First-principles data

1. TbS₂ [P2₁/c]: r2SCAN meta-GGA mean vibrational wavenumber of the Tb sublattice 105 cm-1, mean vibrational wavenumber of the S sublattice 243 cm-1
2. PtMgPr [P-62m]: r2SCAN meta-GGA mean vibrational wavenumber of the Pr sublattice 95 cm-1, mean vibrational wavenumber of the Mg sublattice 220 cm-1, mean vibrational wavenumber of the Pt sublattice 73 cm-1
3. Cd₃MgSe₄ [P-43m]: r²SCAN+rVV10 mean vibrational wavenumber of the Mg sublattice 248 cm-1, mean vibrational wavenumber of the Cd sublattice 100 cm-1, mean vibrational wavenumber of the Se sublattice 145 cm-1
4. IrScSrO₆ [P312]: r2SCAN meta-GGA mean vibrational wavenumber of the Sr sublattice 119 cm-1, mean vibrational wavenumber of the Sc sublattice 237 cm-1, mean vibrational wavenumber of the Ir sublattice 191 cm-1, mean vibrational wavenumber of the O sublattice 417 cm-1
5. NaBe4SbO7 [P63mc]: r2SCAN meta-GGA mean vibrational wavenumber of the Na sublattice 142 cm-1, mean vibrational wavenumber of the Be sublattice 681 cm-1, mean vibrational wavenumber of the Sb sublattice 256 cm-1, mean vibrational wavenumber of the O sublattice 518 cm-1
6. CrAl₂S₄ [I-4]: r2SCAN meta-GGA mean vibrational wavenumber of the Al sublattice 330 cm-1, mean vibrational wavenumber of the Cr sublattice 164 cm-1, mean vibrational wavenumber of the S sublattice 253 cm-1
7. CuLaBaTe₂Se [Cmcm]: r²SCAN+rVV10 mean vibrational wavenumber of the Ba sublattice 79 cm-1, mean vibrational wavenumber of the La sublattice 111 cm-1, mean vibrational wavenumber of the Cu sublattice 90 cm-1, mean vibrational wavenumber of the Te sublattice 100 cm-1, mean vibrational wavenumber of the Se sublattice 130 cm-1
8. SnP₂O₇ [P-1]: r2SCAN meta-GGA mean vibrational wavenumber of the Sn sublattice 214 cm-1, mean vibrational wavenumber of the P sublattice 658 cm-1, mean vibrational wavenumber of the O sublattice 532 cm-1
9. MgSe [R3m]: r²SCAN+rVV10 mean vibrational wavenumber of the Mg sublattice 251 cm-1, mean vibrational wavenumber of the Se sublattice 134 cm-1
10. AlInSb₂ [I-42d]: r²SCAN+rVV10 mean vibrational wavenumber of the In sublattice 116 cm-1, mean vibrational wavenumber of the Al sublattice 275 cm-1, mean vibrational wavenumber of the Sb sublattice 122 cm-1
11. PbSe [Cm]: r²SCAN+rVV10 mean vibrational wavenumber of the Pb sublattice 64 cm-1, mean vibrational wavenumber of the Se sublattice 116 cm-1
12. Cr₃AgO₈ [C2/m]: r²SCAN+U mean vibrational wavenumber of the Ag sublattice 92 cm-1, mean vibrational wavenumber of the Cr sublattice 393 cm-1, mean vibrational wavenumber of the O sublattice 444 cm-1
13. SnAuCu [I4/mmm]: r2SCAN meta-GGA mean vibrational wavenumber of the Cu sublattice 121 cm-1, mean vibrational wavenumber of the Au sublattice 81 cm-1, mean vibrational wavenumber of the Sn sublattice 104 cm-1
14. PtAsS₄ [C2/m]: r²SCAN+rVV10 mean vibrational wavenumber of the Pt sublattice 152 cm-1, mean vibrational wavenumber of the As sublattice 169 cm-1, mean vibrational wavenumber of the S sublattice 252 cm-1
15. Cr₄ZnAgSe₈ [F-43m]: r2SCAN meta-GGA mean vibrational wavenumber of the Ag sublattice 103 cm-1, mean vibrational wavenumber of the Zn sublattice 135 cm-1, mean vibrational wavenumber of the Cr sublattice 209 cm-1, mean vibrational wavenumber of the Se sublattice 155 cm-1
16. MnAsO₄·H₂O [C2/c]: r²SCAN+U mean vibrational wavenumber of the Mn sublattice 277 cm-1, mean vibrational wavenumber of the H sublattice 1686 cm-1, mean vibrational wavenumber of the As sublattice 329 cm-1, mean vibrational wavenumber of the O sublattice 461 cm-1
17. Ba₃Si₆O₉N₄ [P3]: r2SCAN meta-GGA mean vibrational wavenumber of the Ba sublattice 98 cm-1, mean vibrational wavenumber of the Si sublattice 566 cm-1, mean vibrational wavenumber of the O sublattice 473 cm-1, mean vibrational wavenumber of the N sublattice 676 cm-1
18. HfSe₂ [R-3m]: r²SCAN+rVV10 mean vibrational wavenumber of the Hf sublattice 107 cm-1, mean vibrational wavenumber of the Se sublattice 156 cm-1
19. MnCoSe₂ [P-4m2]: r²SCAN+rVV10 mean vibrational wavenumber of the Co sublattice 151 cm-1, mean vibrational wavenumber of the Mn sublattice 183 cm-1, mean vibrational wavenumber of the Se sublattice 138 cm-1
20. Ta₄BTe₈ [Pbam]: r²SCAN+rVV10 mean vibrational wavenumber of the Ta sublattice 138 cm-1, mean vibrational wavenumber of the B sublattice 618 cm-1, mean vibrational wavenumber of the Te sublattice 120 cm-1
21. PrNaTe₂ [Fd-3m]: r²SCAN+rVV10 mean vibrational wavenumber of the Na sublattice 128 cm-1, mean vibrational wavenumber of the Pr sublattice 98 cm-1, mean vibrational wavenumber of the Te sublattice 93 cm-1
22. HfAg₃NaSe₄ [P-43m]: r²SCAN+rVV10 mean vibrational wavenumber of the Na sublattice 136 cm-1, mean vibrational wavenumber of the Ag sublattice 81 cm-1, mean vibrational wavenumber of the Hf sublattice 136 cm-1, mean vibrational wavenumber of the Se sublattice 148 cm-1
23. Nb₂F₅ [Im-3m]: r2SCAN meta-GGA mean vibrational wavenumber of the Nb sublattice 254 cm-1, mean vibrational wavenumber of the F sublattice 315 cm-1
24. PdNa₂Se₂ [Cmc2₁]: r2SCAN meta-GGA mean vibrational wavenumber of the Na sublattice 140 cm-1, mean vibrational wavenumber of the Pd sublattice 146 cm-1, mean vibrational wavenumber of the Se sublattice 137 cm-1